First-principles data

According to DFT-HSE06, rhombohedral In1 S2 Sb1 [No. 160] (+1.5% biaxial (0001) strain at constant perpendicular cell length) has a theoretical band gap of 0.93 eV. At the DFT-PBEsol level, orthorhombic In1 N3 W1 [No. 26] shows an absorption edge at α = 10 μm⁻¹ of 1.858 eV, a R(589 nm) of 43.67 %, an index of refraction at 589 nm of 4.644, an optical constant k at λ = 589 nm of 1.060, an index of refraction at 193 nm of 2.181 and an optical constant k at λ = 193 nm of 1.879. At the DFT-r2SCAN level, trigonal In3 Ni2 [No. 164] (+2.4% uniaxial strain parallel to [0001]) shows a theoretical band gap of 0.00 eV. At the DFT-PBEsol level, tetragonal Na<sub>3</sub>PO<sub>4</sub> (trisodium phosphate) [No. 121] (fixed Ag<sub>3</sub>PO<sub>4</sub> cell) shows an electron band mass of 0.50 mₑ. According to TM, monoclinic Ca2 Ge3 O8 [No. 12] has an electron band mass of 0.36 mₑ. According to DFT-r2SCAN, Ba3CaTa4Ir4 [I4mm] has a ΔE<sub>f</sub> of -0.41 eV/atom. At the PBEsol+SOC level, rhombohedral Ag1 Co1 [No. 166] (under 8 GPa) shows a net magnetic moment μ of 0.82 μB per atom. At the PET-MAD-S 1.6 (machine-learned potential) level, tetragonal Nb1 Ru3 Ti1 W1 [No. 99] shows a mean atomic volume of 15.1 Å³/atom. According to DFT-HSE06, hexagonal Co1 Ni1 Pt2 [No. 187] has a mean atomic volume of 14.0 Å³/atom. According to MACE-MPA-0 (machine-learned potential), triclinic Hg1 Pb1 Se2 Te2 Zn2 [No. 1] has a Hill-averaged shear modulus G<sub>H</sub> of 8.40 GPa, an E<sub>Hill</sub> of 22.61 GPa, a ν (Hill average) of 0.346, a polycrystalline P-wave velocity of 2.389 km/s, an isotropic aggregate V<sub>S</sub> of 1.158 km/s and a Debye temperature Θ<sub>D</sub> from the average sound velocity of 122.6 K. At the BEEF-vdW level, cubic Co3 O12 Sr1 V4 [No. 204] (fixed CaCo<sub>3</sub>V<sub>4</sub>O<sub>12</sub> cell) (remark: doubtful) shows a density of electronic states g(E) within roughly 0.4 eV on either side of the Fermi level of 0.850 states/eV per atom and a DOS spin polarization near E<sub>F</sub> of -23.87 %. According to DFT-PBEsol, cubic Li2 O8 Ti3 Zn1 [No. 198] (+1.6% biaxial (001) strain at constant perpendicular cell length) has a static dielectric constant ε<sub>0</sub> of 36.7. When unstrained Li2 O8 Ti3 Zn1 (P4332) is measured, the static permittivity is 26.68 (ceramic, microwave frequency, molten-salt powder, sintered at 975 C).